Simulation summary

At the PBEsol level, Ba3O9SnZr2 (space group P-3m1) shows an energy of mixing from BaSnO3 and BaZrO3 in the Pm-3m structure of -21.00 meV/atom.